Simulation summary

O2 adsorbed on bare α-quartz SiO2(0001), closed by siloxane bridges (coverage 0.70 per nm², intact) was studied in HSE06-D3//r2SCAN+rVV10 (remark: not checked against measurements), where its adsorption energy (negative if bound) equals -0.10 eV.